Calculated properties

According to PBEsol, monoclinic Zr₂Ti₂Si₃Ge (space group #6) has a formation energy of -0.88 eV per atom.
According to PBE, FeNiCl4 (space group Cmmm) has a formation energy of -0.66 eV per atom.
At the PET-OMat-S (machine-learned potential) level, orthorhombic BaZrInSi₂ (space group #65) shows a formation energy of -0.29 eV per atom.
At the PBEsol level, orthorhombic CSi₁₁ (space group #21) shows a formation energy of 0.40 eV per atom.
According to PET-OMat-S (machine-learned potential), CaMnSSe (space group Cm) has a formation energy of -1.23 eV per atom.
At the PBE level, triclinic ordered Ta₀.₅Nb₀.₅P (space group #1) shows a formation energy of -1.00 eV per atom.
At the PBE+U level, Gd6Co6AsP16 (space group I-43m) shows a formation energy of -0.79 eV per atom.
At the PBEsol level, cubic KCrF₃ shows a formation energy of -2.46 eV per atom.
According to PET-MAD-S 1.6 (machine-learned potential), trigonal Mg₂Hg₄S₃Te₃ (space group #156) has a formation energy of -0.61 eV per atom.
According to MACE-MPA-0 (machine-learned potential), orthorhombic ordered NiGe₀.₅Si₀.₅ (space group #31) has a formation energy of -0.41 eV per atom.
According to PET-MAD-S 1.6+D3(BJ) (machine-learned potential), NaAuSe (space group P4/nmm) has a formation energy of -0.41 eV per atom.
According to AM05, Si8C3Ge5 (space group Cm) (remark: doubtful: it includes the strain energy of another functional's geometry) has a formation energy of 0.29 eV per atom.
According to rSCAN, WMoCSi (space group P3m1) has a formation energy of -0.05 eV per atom.
According to r2SCAN+D3(BJ), tetragonal Na₂CaH₂Cl₂ (space group #123) has a formation energy of -1.30 eV per atom.
According to PBE, hexagonal TmNi₂Ga₂Al (space group #191) has a formation energy of -0.60 eV per atom.
Experiment gives ZrTiO4 (Pbcn) a formation enthalpy of -2024.1 kJ/mol (298 K). According to PBEsol, tetragonal ordered Zr₀.₅Ti₀.₅O₂ (space group #119) has a formation energy of -3.31 eV per atom.
According to WC, WS3 (space group P4/ncc) (remark: doubtful: it includes the strain energy of another functional's geometry) has a formation energy of -0.35 eV per atom.
According to PBE+U, Cu2Bi2Cr2O9 (space group P21/c) has a formation energy of -1.52 eV per atom.
At the PBEsol level, Hf5C2Ge2Sn (space group R3m) shows a formation energy of -0.08 eV per atom.
According to PET-OMAD-S (machine-learned potential), trigonal BaCd₂P₂ (space group #164) has a formation energy of -0.60 eV per atom.
According to PBE+rVV10L, rhombohedral Zn₂BiBr (space group #160) has a formation energy of -0.14 eV per atom.
At the LDA level, orthorhombic ZrNi₃Si₈ (space group #21) (remark: doubtful: it includes the strain energy of another functional's geometry) shows a formation energy of -0.14 eV per atom.
According to revPBE, tetragonal PtCdC₂ (space group #129) (remark: doubtful: it includes the strain energy of another functional's geometry) has a formation energy of 0.87 eV per atom.
At the PBEsol level, trigonal HfMoN₂ (space group #156) shows a formation energy of -1.04 eV per atom.